PBEsol gives the band of the bend of SiH bonded to three Si (4 modes per cell) at the reacting site before the step N-H* + MoO2Cl2 → N-MoO2Cl* + HCl on Si(100)-(2×1) surface made up of H–Si–Si–NH₂ dimers with all NH₂ groups on one side of the row (1.2 nm² cell) (remark: not checked against measurements; rough, from few k-points) an I_IR per cell (in-plane, x + y) of 1100 km/mol.
PBEsol gives the band of the Si-O stretch of OH bonded to Hf and Si (mixed with the motion of the slab's own bonds; one mode per cell) at the reacting site after the step O-H* + HfBr4 → O-HfBr3* + HBr on low-cristobalite SiO₂(101) (single-silanol coverage: 4.9 nm⁻²) (1.6 nm² cell) (remark: not checked against measurements; the product may have lower forms; less sure, as it couples to atoms that were held) an infrared intensity I_⊥ (per cell, field perpendicular to the surface plane) of 36 km/mol.